Simulation summary

crystal & symmetry & case & method & result \\
\hline
BaTi2O4 & Cm & - & r2SCAN+U & density 5.47 g/cm³; energy above competing phases 28 meV/atom; states at Fermi level 0.11 per eV per atom \\
NbPSe & Immm & - & DFT-r2SCAN & density 6.38 g/cm³; energy above competing phases 57 meV/atom; cohesive energy 4.94 eV/atom; states at Fermi level 0.36 per eV per atom \\
Cu2Ru2O5 & Pna21 & - & DFT-r2SCAN & density 7.22 g/cm³; energy above competing phases 171 meV/atom; cohesive energy 4.64 eV/atom; states at Fermi level 0.11 per eV per atom \\
Y2Ti3B2 & P63/mmc & - & DFT-r2SCAN & density 4.74 g/cm³; energy above competing phases 290 meV/atom; cohesive energy 5.17 eV/atom; states at Fermi level 0.61 per eV per atom \\
TaNb7Mn16Sn8 & Pmm2 & - & DFT-r2SCAN & density 8.13 g/cm³; energy above competing phases 4 meV/atom; cohesive energy 4.20 eV/atom; states at Fermi level 0.72 per eV per atom \\
InCr2BS6 & Pnma & - & r2SCAN+rVV10 & density 3.93 g/cm³; energy above competing phases 20 meV/atom; cohesive energy 4.31 eV/atom \\
Al2V2O7 & P-1 & no spin & DFT-r2SCAN & density 4.38 g/cm³; cohesive energy 6.17 eV/atom \\
Bi2SiS5 & P-1 & - & r2SCAN+rVV10 & density 4.85 g/cm³; energy above competing phases 34 meV/atom; cohesive energy 3.69 eV/atom \\
CaZnOTe & P63mc & - & DFT-r2SCAN & density 4.83 g/cm³; energy above competing phases 115 meV/atom; cohesive energy 3.95 eV/atom \\
FeAl2Si2 & C2/m & - & DFT-r2SCAN & density 3.96 g/cm³; energy above competing phases 128 meV/atom; cohesive energy 4.30 eV/atom; states at Fermi level 0.27 per eV per atom \\
ZrSnW2N6 & P3 & - & r2SCAN+rVV10 & density 6.83 g/cm³; energy above competing phases 63 meV/atom; cohesive energy 6.20 eV/atom; states at Fermi level 0.07 per eV per atom \\
Tl2TeO6 & P321 & - & r2SCAN+rVV10 & density 8.78 g/cm³; energy above competing phases -42 meV/atom; cohesive energy 3.72 eV/atom \\
CuZnV2O6 & P1 & - & r2SCAN+U & density 5.48 g/cm³ \\
MgGe2Bi2 & C2/m & - & r2SCAN+rVV10 & density 6.98 g/cm³; energy above competing phases 85 meV/atom; cohesive energy 3.03 eV/atom; states at Fermi level 0.20 per eV per atom \\
Fe5GaGe2 & I4/mmm & - & DFT-r2SCAN & density 7.98 g/cm³; cohesive energy 4.23 eV/atom; states at Fermi level 0.539 per eV per atom \\
LiMn2F9 & P321 & - & DFT-r2SCAN & density 3.42 g/cm³; energy above competing phases -15 meV/atom; cohesive energy 4.06 eV/atom \\